Formula, Case, Functional, Remark, Result
m-HfO2, "scandium-niobium pair (Sc_Hf–Nb_Hf), charge +1, spin 1/2, about C1 symmetry, nucleus: Nb with 7 O at 1.88 to 2.28 Å, part of the defect, 4.27 Å from the atom with the most spin", DFT-HSE06, -, spin-up minus spin-down electron count in the atom's Voronoi cell -0.001 electrons; integrated d spin density inside the atomic PAW sphere -0.001 electrons
Si, "selenium-gold pair (Se_Si–Au_Si), charge 0, spin 1/2, about Cs symmetry, nucleus: Si with 4 Si at 2.35 to 2.36 Å, 5.82 Å from the atom with the most spin, mean of 2 alike", PBEsol on HSE06 geometries, not a gapped ground state in this method; sensitive to the k-mesh, spin-up minus spin-down electron count in the atom's Voronoi cell 0.014 electrons